Compound & Space group & Case & Theory & Computed VBM–CBM gap [eV] \\
\hline
ordered Sc$_{0.25}$In$_{0.5}$Ga$_{0.25}$N & C2/m, monoclinic & biaxially strained by +3% in the (010) plane & GGA-PBEsol & 0.57 \\